Simulation summary

At the PBEsol level, a neutral Ir monovacancy in SrIr4Zn8 in C2/m (relative to the pure elements, supercell of 26 atoms) shows an energy of formation of 1.44 eV.